PBEsol+D3(BJ) predicts that Rb2CdF2I2 [I4/mmm] (-0.5% biaxial strain in the (001) plane) has a volume of 26 Å³/atom.

GGA-PBEsol predicts that Ga5P3As2 [Cm] (at 3 GPa) has a volume of 20 Å³/atom.

optPBE-vdW predicts that Ge7Si5C2 [R3m] has a volume of 19 Å³/atom.

r2SCAN+rVV10 gives Nb2AsP [Cm] a volume of 17 Å³/atom.